With r2SCAN meta-GGA, we obtain for EuMnOSe [No. 36] an average QTAIM atomic volume of Eu of 20.0 Å³, an average QTAIM atomic volume of Mn of 13.9 Å³, an average QTAIM atomic volume of O of 15.5 Å³ and an average QTAIM atomic volume of Se of 34.2 Å³.
Calculations on Cu4GaGe [No. 63] with r2SCAN meta-GGA yield an average QTAIM atomic volume of Cu of 12.2 Å³, an average QTAIM atomic volume of Ga of 15.6 Å³ and an average QTAIM atomic volume of Ge of 15.4 Å³.